DFT results

monoclinic HfO2 in P21/c, interstitial Ag, charge +2, spin 1/2, about Ci symmetry, nucleus: O with 1 Ag at 2.07 Å and 3 Hf at 2.13 to 2.23 Å, 2.07 Å from the atom with the most spin, mean of 2 alike by PBEsol on HSE06 geometries -> ¹⁷O isotropic hyperfine coupling constant -23.6 MHz, uniaxial hyperfine constant b of the oxygen-17 nucleus (A∥ = a + 2b) -24.3 MHz, eQV_zz/h at the ¹⁷O nucleus -4.36 MHz, spin-up minus spin-down electron count in the atom's Voronoi cell 0.148 electrons